DFT results

the second intermediate in the aqueous oxidation of the Ge-Ge bond of GeF3-GeH3 (a cluster model of germanium) by HO2⁻, 3 further explicit waters, etchant at 1 mol/L, multistep oxidation; at this point: adduct
functional: B3LYP-D4/C-PCM
Ge-Ge distance (bond to the leaving group): 2.461 Å

isolated neutral Sc–W atom pair, zero of energy at infinitely separated atoms, lowest electronic state obtained
functional: scalar-relativistic CCSD(T)
remark: not checked against measurements
interaction energy (0.4 Å apart): 4009.8 eV
interaction energy (0.45 Å apart): 2798.7 eV
interaction energy (0.5 Å apart): 2003.5 eV
interaction energy (0.6 Å apart): 1098.1 eV
interaction energy (0.7 Å apart): 631.7 eV
interaction energy (0.8 Å apart): 368.5 eV